Relaxed structures from a DFT study of interstitial H in amorphous In-Si-Zn oxide (In:Si:Zn = 3:1:2)

They can include metastable forms and reference structures, such as a clean host or a free molecule. Learned potentials proposed many of the starting structures, and made any amorphous part.

A periodic cell (HIn30O85Si10Zn20, charge +1), relaxed in HSE06:
146
Lattice="12.1843 0 0 0 12.1843 0 0 0 12.1843" pbc="T T T"
In 10.04 5.01 0.038
Zn 9.855 10.861 0.278
In 6.357 3.678 0.352
Zn 6.731 9.526 0.512
Zn 3.494 2.247 0.694
O 10.534 6.959 0.707
O 5.784 11.307 0.651
In 3.613 8.189 0.813
In 3.605 11.409 0.775
O 0.634 2.546 1.006
O 1.484 10.955 1.129
O 1.532 8.278 1.177
O 7.313 7.527 1.324
O 8.406 10.032 1.31
O 10.638 0.097 1.505
In 0.527 0.555 1.516
O 5.47 2.126 1.575
O 3.665 3.979 1.614
O 8.416 1.502 1.718
Zn 9.166 8.145 1.691
Zn 6.427 0.517 1.976
O 2.78 0.895 1.993
O 1.509 5.572 1.999
O 9.567 4.542 2.116
O 3.997 6.662 2.063
Si 3.071 5.324 2.237
In 12.153 7.409 2.182
O 6.637 4.47 2.312
O 3.854 9.783 2.257
In 0.246 3.947 2.394
Si 9.754 0.949 2.575
O 10.719 8.915 2.59
Zn 8.225 3.275 2.707
Zn 7.077 6.33 2.783
In 1.811 10.207 3.109
Zn 8.114 10.661 3.058
O 10.59 2.177 3.205
In 5.051 3.372 3.331
O 11.513 5.703 3.278
Si 9.922 5.39 3.476
O 6.443 11.591 3.573
O 0.639 11.996 3.623
O 8.942 6.661 3.659
O 9.152 0.028 3.775
O 3.382 5.093 3.835
O 0.766 8.644 3.948
In 2.401 1.058 4.102
O 7.106 2.421 4.075
O 0.879 3.008 4.132
In 4.892 10.282 4.081
Zn 4.103 6.909 4.162
O 6.004 6.594 4.377
In 10.721 9.505 4.507
O 3.14 11.233 4.493
O 8.54 9.528 4.566
O 3.714 2.52 4.704
H 6.971 3.07 4.783
O 9.752 4.466 4.777
O 3.614 8.503 5.072
In 11.003 2.902 5.218
In 7.726 0.698 5.288
In 2.145 4.166 5.319
O 5.609 4.178 5.384
O 6.08 9.318 5.501
Zn 0.026 12.088 5.597
Si 6.125 5.686 5.71
In 1.598 8.017 5.701
Zn 8.991 6.85 5.769
O 10.761 7.875 5.784
Si 7.633 9.644 5.9
O 2.432 6.13 6.011
O 10.904 10.805 6.04
O 1.815 0.725 6.154
O 5.884 0.991 6.233
O 8.972 2.126 6.248
O 7.645 5.557 6.233
Zn 2.666 11.211 6.539
O 11.509 1.454 6.587
O 0.182 4.014 6.643
O 7.6 11.13 6.564
In 4.808 2.669 6.791
O 1.419 9.749 6.84
Zn 8.181 3.793 6.894
O 5.207 6.401 6.876
In 4.672 8.538 6.949
O 8.176 8.465 6.885
O 2.882 3.524 7.24
Si 11.109 7.554 7.329
O 0.52 7.221 7.439
In 1.114 2.212 7.545
O 4.175 10.573 7.518
O 10.174 6.282 7.588
In 5.759 11.826 7.797
Zn 10.506 10.59 7.917
O 6.447 3.628 7.974
In 2.637 5.755 7.993
In 10.118 1.722 8.151
In 11.338 4.75 8.435
O 9.395 3.744 8.466
Zn 5.874 5.426 8.508
O 10.98 8.708 8.506
O 3.103 7.949 8.59
O 4.899 1.449 8.698
In 1.144 8.872 8.696
O 5.859 8.89 8.665
O 8.329 0.953 8.909
In 7.855 8.477 8.942
O 11.333 12.137 8.896
O 8.851 10.456 9.004
O 1.725 0.842 9.077
O 11.881 2.791 9.149
Zn 6.705 2.253 9.271
O 4.112 5.202 9.313
O 1.093 5.306 9.324
O 7.212 6.403 9.421
Zn 8.602 5.063 9.651
O 6.566 11.511 9.791
Si 8.207 11.73 9.751
Si 0.52 12.139 9.791
Zn 3.378 1.577 9.895
O 1.034 10.569 9.92
In 4.364 8.976 9.997
O 10.316 5.848 10.23
O 0.623 7.538 10.648
Si 1.074 5.943 10.837
Si 3.8 4.827 10.869
In 10.496 7.851 10.877
O 8.41 8.266 10.914
O 3.279 3.301 11.018
O 6.886 2.106 11.215
In 12.129 2.736 11.222
O 8.8 12.013 11.233
Zn 5.829 0.402 11.313
O 0.306 0.606 11.271
O 2.656 5.939 11.355
O 3.902 0.705 11.547
O 3.145 9.671 11.5
O 5.199 5.151 11.634
In 6.935 6.754 11.563
O 10.153 2.987 11.731
O 0.182 4.916 11.729
O 7.954 4.897 11.691
O 5.404 8.278 11.72
O 11.082 9.654 11.657
In 0.924 9.581 11.844
Zn 8.789 1.688 11.851

A periodic cell (HIn30O85Si10Zn20, charge +1), relaxed in r2SCAN:
146
Lattice="12.1843 0 0 0 12.1843 0 0 0 12.1843" pbc="T T T"
Zn 9.869 10.865 0.253
In 6.558 3.648 0.379
Zn 6.717 9.52 0.448
O 5.808 11.292 0.637
Zn 3.545 2.257 0.725
O 10.574 7.014 0.67
In 3.613 8.106 0.774
In 3.647 11.381 0.796
O 0.691 2.541 0.992
O 1.536 8.185 1.134
O 8.4 10.004 1.229
O 1.504 10.92 1.171
O 7.308 7.489 1.32
O 5.56 2.035 1.385
O 10.711 0.035 1.492
In 0.577 0.549 1.493
O 8.427 1.307 1.597
Zn 9.163 8.137 1.62
Zn 6.602 0.484 1.948
O 3.8 3.881 1.878
O 2.827 0.882 2.006
O 1.541 5.441 1.993
O 10.172 4.563 2.09
O 3.99 6.587 2.091
In 12.145 7.469 2.232
In 0.131 3.953 2.341
O 3.847 9.716 2.279
O 6.957 4.36 2.358
Si 3.086 5.228 2.372
Si 9.71 0.801 2.524
O 10.67 8.967 2.563
Zn 7.128 6.265 2.765
Zn 8.064 10.531 3.002
O 10.372 2.119 3.211
Zn 8.507 3.26 3.159
In 1.839 10.264 3.174
In 5.362 3.031 3.282
Si 10.118 5.464 3.496
O 6.458 11.532 3.54
O 11.673 5.922 3.623
O 9 6.625 3.586
O 9.188 12.016 3.726
O 0.654 12.058 3.669
O 7.135 2.212 3.988
O 3.245 5.217 4.015
Zn 4.083 7.096 4.032
O 0.722 8.729 3.957
In 2.421 1.123 4.118
O 0.794 3.014 4.117
In 4.886 10.3 4.072
O 5.997 6.739 4.314
O 8.454 9.426 4.543
In 10.643 9.617 4.474
O 9.7 4.356 4.608
O 3.157 11.271 4.562
O 3.883 2.45 4.659
H 4.425 4.673 4.874
O 3.548 8.554 5.095
In 7.672 0.653 5.233
In 10.941 2.779 5.206
O 5.313 4.42 5.291
In 1.783 4.39 5.367
O 6.003 9.381 5.579
Si 6.108 5.848 5.656
Zn 8.957 6.878 5.711
In 1.504 8.071 5.726
Zn 0.099 12.055 5.66
O 10.696 7.977 5.78
Si 7.592 9.621 5.903
O 7.615 5.484 6.051
O 2.369 6.234 6.137
O 10.896 10.844 6.07
O 1.88 0.77 6.193
O 5.808 0.854 6.227
O 9.013 2.071 6.203
O 11.555 1.423 6.631
O 0.039 4.046 6.608
O 7.659 11.107 6.559
Zn 2.69 11.249 6.615
In 4.694 2.55 6.715
Zn 8.141 3.718 6.765
O 5.256 6.485 6.896
O 8.105 8.396 6.857
O 1.401 9.804 6.889
In 4.597 8.566 6.99
O 2.808 3.58 7.149
Si 10.998 7.593 7.322
O 10.084 6.277 7.487
O 0.407 7.276 7.473
In 1.12 2.241 7.571
O 6.383 3.569 7.771
O 4.081 10.572 7.759
In 5.767 11.778 7.847
Zn 10.46 10.603 7.929
In 2.738 5.758 8.062
In 10.104 1.71 8.161
O 9.332 3.736 8.402
In 11.298 4.797 8.426
Zn 5.923 5.351 8.45
O 10.801 8.687 8.549
O 3.13 7.936 8.625
O 5.893 8.938 8.649
O 4.85 1.469 8.68
In 1.155 8.843 8.729
O 8.279 0.929 8.852
In 7.874 8.443 8.927
O 11.315 12.127 8.926
O 8.805 10.448 8.994
O 1.712 0.853 9.101
O 11.874 2.831 9.134
Zn 6.676 2.274 9.181
O 4.206 5.101 9.348
O 1.128 5.306 9.312
O 7.211 6.353 9.395
Zn 8.602 5.016 9.649
Si 8.18 11.729 9.747
O 6.537 11.516 9.849
Si 0.516 12.12 9.805
Zn 3.374 1.556 9.926
O 1.049 10.559 9.923
In 4.386 9.163 9.968
O 10.338 5.865 10.152
O 0.657 7.553 10.614
Si 1.123 5.958 10.823
In 10.499 7.892 10.812
Si 3.865 4.804 10.923
O 8.397 8.245 10.915
O 6.95 2.14 11.107
O 3.283 3.299 11.11
In 0.002 2.729 11.208
O 8.842 12.019 11.195
O 0.315 0.582 11.291
O 2.717 5.957 11.338
Zn 5.85 0.489 11.375
O 3.902 0.684 11.547
In 6.917 6.739 11.549
O 3.145 9.682 11.523
O 11.097 9.688 11.607
O 10.189 2.996 11.674
O 0.217 4.94 11.713
O 8.047 4.926 11.681
O 5.249 5.11 11.73
O 5.396 8.281 11.688
Zn 8.849 1.681 11.819
In 0.934 9.57 11.864
In 10.142 5.042 12.166

A periodic cell (HIn30O85Si10Zn20, charge +1), relaxed in HSE06:
146
Lattice="12.1843 0 0 0 12.1843 0 0 0 12.1843" pbc="T T T"
Zn 9.862 10.866 0.26
In 6.556 3.645 0.371
Zn 6.706 9.503 0.487
O 5.792 11.273 0.628
Zn 3.567 2.25 0.722
O 10.567 7.019 0.672
In 3.585 8.108 0.836
In 3.643 11.376 0.785
O 0.662 2.523 0.981
O 1.511 8.19 1.15
O 8.397 9.999 1.246
O 1.505 10.925 1.16
O 7.307 7.485 1.32
O 5.567 2.034 1.377
O 10.715 0.036 1.513
In 0.576 0.546 1.492
O 8.422 1.264 1.575
Zn 9.163 8.138 1.632
O 3.829 3.879 1.893
Zn 6.596 0.473 1.953
O 2.829 0.876 1.994
O 1.563 5.414 1.996
O 10.258 4.585 2.081
O 3.977 6.581 2.12
In 12.122 7.503 2.242
In 0.159 3.951 2.319
O 6.975 4.341 2.349
O 3.833 9.724 2.282
Si 3.098 5.21 2.393
Si 9.692 0.798 2.524
O 10.667 8.981 2.587
Zn 7.139 6.249 2.762
Zn 8.066 10.53 3.026
O 10.322 2.125 3.218
Zn 8.511 3.267 3.197
In 1.829 10.282 3.162
In 5.376 3.013 3.272
Si 10.155 5.485 3.48
O 6.435 11.502 3.529
O 11.689 5.98 3.637
O 9.013 6.62 3.559
O 0.674 12.087 3.646
O 9.173 12.025 3.734
O 7.135 2.179 3.957
O 3.243 5.186 4.035
O 0.731 8.761 3.973
In 2.451 1.115 4.106
O 0.766 3.055 4.117
Zn 4.081 7.059 4.073
In 4.876 10.284 4.079
O 5.998 6.705 4.31
In 10.644 9.597 4.496
O 3.154 11.267 4.532
O 3.924 2.412 4.648
O 9.722 4.378 4.583
O 8.467 9.415 4.559
H 4.432 4.652 4.89
O 3.556 8.545 5.104
In 7.69 0.669 5.241
In 10.94 2.805 5.197
O 5.314 4.412 5.312
In 1.748 4.415 5.374
O 6.012 9.343 5.549
Zn 0.08 12.088 5.62
Si 6.111 5.842 5.663
Zn 8.957 6.878 5.724
In 1.521 8.094 5.729
O 10.673 7.974 5.801
Si 7.584 9.616 5.9
O 7.619 5.483 6.052
O 2.358 6.243 6.139
O 10.916 10.843 6.055
O 1.865 0.78 6.163
O 9.019 2.1 6.194
O 5.877 0.928 6.267
O 7.627 11.106 6.535
O 11.547 1.447 6.613
O 0.031 4.051 6.618
Zn 2.673 11.254 6.58
In 4.697 2.571 6.716
Zn 8.129 3.72 6.804
O 5.267 6.501 6.891
O 8.086 8.408 6.878
O 1.412 9.8 6.904
In 4.611 8.589 6.992
O 2.794 3.575 7.123
Si 11.008 7.597 7.335
O 10.103 6.283 7.515
O 0.417 7.292 7.458
In 1.116 2.236 7.555
O 4.13 10.593 7.614
O 6.375 3.59 7.798
In 5.758 11.806 7.832
Zn 10.475 10.605 7.921
In 10.12 1.733 8.149
In 2.713 5.761 8.059
O 9.344 3.748 8.415
In 11.298 4.794 8.435
Zn 5.905 5.372 8.46
O 3.115 7.937 8.625
O 10.838 8.697 8.554
O 4.833 1.478 8.667
In 1.141 8.85 8.73
O 5.847 8.927 8.697
O 8.318 0.949 8.844
In 7.838 8.468 8.937
O 11.324 12.135 8.907
O 8.801 10.453 8.97
O 1.709 0.851 9.081
O 11.88 2.83 9.128
Zn 6.665 2.259 9.18
O 4.179 5.111 9.34
O 1.113 5.318 9.303
O 7.199 6.364 9.411
Zn 8.612 5.047 9.654
Si 8.199 11.744 9.721
O 6.558 11.557 9.807
Si 0.516 12.123 9.791
Zn 3.368 1.545 9.926
O 1.043 10.56 9.928
In 4.362 8.999 10.035
O 10.345 5.875 10.168
O 0.66 7.549 10.618
Si 1.116 5.954 10.818
In 10.493 7.894 10.825
Si 3.857 4.796 10.916
O 8.396 8.242 10.9
O 6.947 2.139 11.11
O 3.29 3.292 11.106
In 12.156 2.717 11.204
O 8.857 12.012 11.171
O 0.313 0.59 11.27
O 2.708 5.942 11.328
Zn 5.854 0.467 11.364
O 3.906 0.667 11.541
O 3.137 9.64 11.542
In 6.931 6.734 11.561
O 11.1 9.673 11.628
O 10.176 3.006 11.666
O 0.217 4.929 11.701
O 8.05 4.933 11.697
O 5.25 5.09 11.707
O 5.373 8.225 11.742
Zn 8.843 1.673 11.812
In 0.932 9.566 11.865
In 10.148 5.046 12.167

A periodic cell (HIn30O85Si10Zn20, charge +1), relaxed in r2SCAN:
146
Lattice="12.1843 0 0 0 12.1843 0 0 0 12.1843" pbc="T T T"
Zn 9.866 10.868 0.218
In 6.535 3.666 0.428
Zn 6.701 9.557 0.464
Zn 3.561 2.272 0.717
O 10.579 7.008 0.655
O 5.818 11.322 0.718
In 3.659 11.394 0.789
In 3.596 8.107 0.851
O 0.655 2.571 0.975
O 1.519 10.95 1.106
O 1.513 8.256 1.218
O 8.41 9.997 1.197
O 7.325 7.484 1.35
O 10.73 0.055 1.415
In 0.591 0.571 1.436
O 5.507 2.104 1.437
O 8.444 1.315 1.549
Zn 9.169 8.132 1.615
O 3.716 3.9 1.84
O 1.434 5.473 1.929
O 2.794 0.904 1.964
O 10.141 4.579 2.082
O 3.913 6.575 2.132
Zn 6.567 0.638 2.151
In 12.133 7.421 2.247
Si 2.979 5.232 2.34
O 3.841 9.734 2.252
In 0.077 3.935 2.352
O 6.948 4.376 2.4
Si 9.731 0.805 2.451
O 10.675 8.947 2.543
Zn 7.093 6.291 2.808
Zn 8.015 10.498 2.957
Zn 8.454 3.223 3.149
In 1.791 10.243 3.094
O 10.361 2.109 3.194
In 5.295 3.185 3.391
Si 10.069 5.456 3.504
O 8.978 6.638 3.61
O 6.44 11.47 3.61
O 9.231 11.969 3.63
O 0.61 12.051 3.611
O 11.629 5.89 3.671
O 7.081 2.019 3.792
O 3.103 5.132 3.967
O 0.676 8.754 3.971
In 2.387 1.121 4.068
O 0.762 3 4.114
In 4.834 10.212 4.084
Zn 3.986 6.887 4.202
O 5.921 6.601 4.329
In 10.658 9.627 4.446
O 8.479 9.455 4.535
O 3.107 11.254 4.472
O 9.61 4.323 4.581
O 3.976 2.228 4.713
In 7.82 0.58 5.095
O 3.544 8.53 5.067
In 10.913 2.797 5.193
O 5.529 4.206 5.343
In 1.705 4.447 5.35
O 6.038 9.218 5.484
Zn 0.041 12.09 5.595
Si 6.073 5.694 5.661
Zn 8.934 6.936 5.717
In 1.496 8.133 5.728
O 10.681 8.013 5.784
Si 7.572 9.607 5.868
O 10.834 10.893 6.035
O 1.803 0.786 6.13
O 7.615 5.583 6.15
O 2.357 6.287 6.094
O 8.956 2.1 6.176
O 6.236 1.21 6.459
O 7.518 11.116 6.491
Zn 2.636 11.274 6.496
O 11.504 1.442 6.623
O 12.176 4.068 6.578
In 4.665 2.742 6.696
Zn 8.179 3.819 6.77
O 5.171 6.388 6.879
O 8.124 8.457 6.883
In 4.628 8.551 6.948
O 1.377 9.848 6.906
H 6.894 1.716 6.968
O 2.75 3.633 7.127
Si 10.995 7.625 7.32
O 4.202 10.647 7.343
In 1.101 2.242 7.536
O 10.092 6.307 7.496
O 0.407 7.309 7.463
O 6.44 3.604 7.891
Zn 10.477 10.627 7.911
In 5.78 11.79 7.871
In 2.777 5.775 8.007
In 10.1 1.748 8.171
O 9.363 3.773 8.387
In 11.315 4.833 8.419
Zn 5.94 5.404 8.467
O 10.813 8.724 8.548
O 4.807 1.486 8.591
O 3.137 7.963 8.589
In 1.141 8.865 8.732
O 5.848 9.011 8.657
O 8.264 0.979 8.836
In 7.851 8.501 8.94
O 8.782 10.501 8.94
O 11.322 12.144 8.918
O 1.723 0.855 9.054
O 11.892 2.856 9.106
Zn 6.592 2.331 9.297
O 4.209 5.128 9.342
O 1.151 5.351 9.263
O 7.211 6.415 9.415
Zn 8.596 5.049 9.627
Si 8.184 11.776 9.727
Si 0.532 12.135 9.784
Zn 3.377 1.543 9.909
O 1.07 10.579 9.926
O 6.542 11.572 9.857
In 4.385 8.948 10.046
O 10.324 5.891 10.143
O 0.676 7.571 10.612
Si 1.137 5.97 10.785
In 10.491 7.904 10.808
Si 3.867 4.807 10.914
O 8.393 8.289 10.921
O 3.288 3.298 11.075
O 6.939 2.144 11.163
In 0.02 2.759 11.179
O 8.869 12.045 11.162
O 0.349 0.622 11.26
O 2.721 5.964 11.326
Zn 5.895 0.483 11.474
O 3.933 0.681 11.525
O 3.145 9.616 11.531
O 10.198 3.014 11.621
O 0.215 4.947 11.643
In 6.954 6.742 11.583
O 11.103 9.698 11.577
O 8.04 4.916 11.678
O 5.25 5.112 11.723
Zn 8.861 1.704 11.806
O 5.414 8.246 11.756
In 0.936 9.558 11.858
In 10.143 5.043 12.15

A periodic cell (HIn30O85Si10Zn20, charge +1), relaxed in HSE06:
146
Lattice="12.1843 0 0 0 12.1843 0 0 0 12.1843" pbc="T T T"
Zn 9.864 10.873 0.222
In 6.536 3.67 0.424
Zn 6.696 9.549 0.482
Zn 3.577 2.277 0.725
O 10.579 7.01 0.654
O 5.799 11.31 0.707
In 3.653 11.398 0.787
In 3.585 8.127 0.885
O 0.633 2.553 0.964
O 1.52 10.959 1.104
O 1.504 8.274 1.233
O 8.41 9.993 1.209
O 7.325 7.482 1.34
O 10.73 0.059 1.441
In 0.588 0.571 1.448
O 5.513 2.114 1.437
O 8.427 1.264 1.536
Zn 9.174 8.134 1.614
O 3.736 3.905 1.882
O 1.458 5.471 1.897
O 2.798 0.903 1.965
Zn 6.559 0.629 2.15
O 10.226 4.592 2.073
O 3.915 6.582 2.132
In 12.124 7.448 2.245
In 0.123 3.952 2.323
Si 2.987 5.24 2.35
O 3.832 9.749 2.265
O 6.971 4.356 2.394
Si 9.706 0.798 2.459
O 10.678 8.948 2.567
Zn 7.116 6.275 2.796
Zn 8.02 10.492 2.977
In 1.785 10.254 3.089
O 10.293 2.111 3.21
Zn 8.456 3.226 3.201
In 5.308 3.177 3.388
Si 10.111 5.47 3.484
O 9 6.63 3.581
O 6.425 11.453 3.599
O 9.212 11.97 3.644
O 0.634 12.078 3.597
O 11.655 5.939 3.668
O 7.072 2.009 3.795
O 3.061 5.169 3.976
O 0.691 8.776 3.993
In 2.419 1.103 4.068
O 0.731 3.044 4.107
In 4.827 10.217 4.102
Zn 4.008 6.887 4.202
O 5.937 6.585 4.316
In 10.659 9.594 4.469
O 3.1 11.245 4.466
O 9.647 4.348 4.564
O 8.484 9.444 4.55
O 3.987 2.224 4.707
In 7.817 0.589 5.099
O 3.557 8.518 5.085
In 10.922 2.819 5.179
O 5.521 4.209 5.338
In 1.687 4.461 5.359
O 6.039 9.209 5.474
Zn 0.03 12.111 5.566
Si 6.08 5.691 5.654
Zn 8.93 6.934 5.717
In 1.521 8.139 5.736
O 10.653 7.998 5.806
Si 7.564 9.607 5.869
O 10.871 10.87 6.027
O 1.797 0.789 6.118
O 7.622 5.572 6.133
O 2.341 6.283 6.123
O 8.955 2.113 6.164
O 6.242 1.223 6.465
O 7.503 11.121 6.473
Zn 2.633 11.275 6.5
O 11.495 1.459 6.601
O 12.178 4.063 6.59
In 4.661 2.749 6.686
Zn 8.172 3.817 6.795
O 5.191 6.399 6.864
O 8.101 8.465 6.897
O 1.415 9.83 6.929
H 6.89 1.735 6.972
In 4.639 8.56 6.955
O 2.741 3.619 7.115
Si 10.996 7.622 7.336
O 4.247 10.662 7.27
In 1.092 2.234 7.526
O 10.108 6.301 7.524
O 0.407 7.331 7.455
O 6.431 3.608 7.891
Zn 10.484 10.621 7.907
In 5.776 11.81 7.862
In 2.757 5.764 8.02
In 10.106 1.76 8.152
O 9.368 3.775 8.397
In 11.312 4.82 8.425
Zn 5.928 5.412 8.46
O 4.799 1.489 8.576
O 3.134 7.957 8.595
O 10.822 8.722 8.557
In 1.141 8.858 8.739
O 5.814 9.001 8.687
O 8.288 0.99 8.825
In 7.821 8.516 8.944
O 8.772 10.503 8.922
O 11.327 12.146 8.897
O 1.717 0.851 9.046
O 11.888 2.846 9.101
Zn 6.583 2.32 9.292
O 4.196 5.126 9.337
O 1.132 5.355 9.257
O 7.198 6.417 9.421
Zn 8.608 5.078 9.629
Si 8.196 11.786 9.705
O 6.554 11.603 9.825
Si 0.526 12.134 9.772
Zn 3.374 1.533 9.909
O 1.056 10.574 9.925
In 4.364 8.872 10.074
O 10.334 5.894 10.16
O 0.68 7.561 10.618
Si 1.129 5.958 10.783
In 10.489 7.902 10.815
Si 3.867 4.799 10.91
O 8.396 8.279 10.9
O 3.307 3.291 11.079
O 8.878 12.04 11.14
O 0.333 0.62 11.243
O 6.93 2.148 11.164
In 12.165 2.739 11.178
O 2.712 5.944 11.31
Zn 5.891 0.472 11.464
O 3.931 0.67 11.523
O 3.138 9.594 11.54
O 10.178 3.021 11.624
O 0.213 4.927 11.632
In 6.96 6.745 11.583
O 11.107 9.679 11.604
O 8.041 4.929 11.692
O 5.25 5.102 11.712
Zn 8.848 1.694 11.806
O 5.4 8.223 11.776
In 0.937 9.563 11.861
In 10.144 5.046 12.152

A periodic cell (HIn30O85Si10Zn20, charge -1), relaxed in r2SCAN:
146
Lattice="12.1843 0 0 0 12.1843 0 0 0 12.1843" pbc="T T T"
In 10.102 4.976 0.019
H 5.58 5.851 0.106
Zn 9.933 10.914 0.259
In 6.218 3.873 0.415
Zn 6.766 9.704 0.555
O 10.571 6.954 0.715
In 3.732 8.229 0.752
In 3.683 11.448 0.801
O 5.845 11.476 0.809
Zn 3.53 2.252 0.901
O 0.792 2.564 1.037
O 3.599 4.173 0.959
O 1.618 8.171 1.041
O 1.533 10.933 1.146
O 8.481 10.12 1.297
O 10.732 0.09 1.516
In 0.592 0.558 1.487
O 7.36 7.678 1.457
O 8.545 1.532 1.676
O 5.397 2.256 1.677
Zn 9.221 8.205 1.693
Si 3.109 5.254 2.025
O 2.809 0.854 2.078
O 9.606 4.539 2.11
O 1.514 5.487 2.109
O 3.925 6.687 2.072
In 0.06 7.349 2.149
Zn 6.537 0.771 2.227
O 3.899 9.789 2.255
O 6.704 4.535 2.403
In 0.149 3.863 2.46
O 10.798 8.915 2.549
Si 9.836 0.967 2.565
Zn 8.256 3.281 2.793
Zn 7.095 6.398 2.837
Zn 8.151 10.719 3.05
In 1.882 10.237 3.135
O 10.711 2.195 3.199
O 11.518 5.703 3.331
O 3.615 4.757 3.524
Si 9.92 5.401 3.477
In 5.33 3.304 3.598
O 6.488 11.566 3.642
O 8.961 6.686 3.696
O 0.658 11.949 3.669
O 9.248 0.047 3.777
O 0.852 8.608 3.846
O 7.102 2.175 3.873
Zn 4.053 6.758 4.149
In 4.952 10.228 4.084
In 2.416 1.012 4.176
O 0.942 2.922 4.16
O 5.975 6.584 4.424
In 10.732 9.532 4.462
O 8.558 9.541 4.551
O 3.213 11.206 4.588
O 9.677 4.431 4.733
O 3.801 2.409 4.807
O 3.708 8.479 5.032
In 2.343 4.07 5.131
In 7.704 0.753 5.288
In 10.929 2.895 5.297
O 5.486 4.244 5.548
In 1.683 8.059 5.609
O 6.127 9.348 5.585
O 2.548 6.091 5.707
O 10.856 7.857 5.689
Zn 0.061 12.035 5.66
Si 6.112 5.722 5.794
Zn 9.018 6.817 5.791
Si 7.699 9.67 5.926
O 10.929 10.752 6.071
O 1.822 0.702 6.208
O 5.888 1.002 6.331
O 8.962 2.168 6.273
O 7.639 5.552 6.286
O 11.475 1.387 6.609
O 7.7 11.159 6.584
O 0.041 4.026 6.668
Zn 2.765 11.27 6.681
O 1.511 9.777 6.793
In 4.769 2.666 6.899
O 5.215 6.477 6.943
O 8.282 8.473 6.883
Zn 8.032 3.733 6.971
In 4.685 8.567 6.979
O 2.776 3.545 7.155
Si 11.208 7.529 7.228
O 0.645 7.181 7.295
In 1.053 2.249 7.54
O 10.215 6.306 7.515
In 2.457 5.738 7.788
O 4.215 10.644 7.807
Zn 10.452 10.55 7.931
In 5.899 11.928 7.947
O 6.344 3.684 8.083
In 10.059 1.68 8.201
O 11.12 8.682 8.414
O 9.287 3.723 8.528
In 11.21 4.71 8.476
Zn 5.716 5.499 8.619
O 3.156 8.005 8.558
O 5.95 8.899 8.638
In 1.2 8.872 8.655
O 8.299 0.796 8.823
O 4.783 1.476 8.794
O 1.661 0.732 8.978
In 7.899 8.379 8.955
O 11.262 12.071 8.951
O 11.824 2.742 9.141
O 3.886 5.095 9.112
O 8.859 10.358 9.095
O 0.971 5.372 9.238
O 7.143 6.385 9.488
Zn 6.154 2.663 9.689
Zn 8.482 4.98 9.75
Si 8.236 11.687 9.802
Si 0.48 12.095 9.787
Zn 3.212 1.43 9.939
In 4.441 9.304 9.909
O 1.03 10.537 9.907
O 6.576 11.472 9.96
O 10.255 5.854 10.192
O 2.413 3.2 10.54
Si 3.472 4.452 10.58
O 0.674 7.58 10.587
Si 1.091 5.974 10.765
O 4.941 3.84 10.925
In 10.548 7.835 10.891
O 8.469 8.234 10.952
In 0.244 2.815 11.179
O 2.681 5.805 11.206
O 8.897 12.065 11.235
O 0.39 0.592 11.271
O 6.995 2.16 11.361
Zn 5.942 0.524 11.479
O 3.194 9.803 11.481
O 3.941 0.858 11.636
O 10.376 2.965 11.747
O 7.996 4.886 11.725
O 0.191 5.017 11.716
In 6.984 6.851 11.687
O 5.499 8.545 11.708
O 11.121 9.661 11.653
Zn 8.895 1.785 11.834
In 0.979 9.579 11.83
